Simulation summary

## C6H4BClF3PO2 (C2/c)
r²SCAN+D3(BJ)-ATM results
mean high-frequency relative permittivity: 2.528
n_avg (long-wavelength limit, mean over directions): 1.590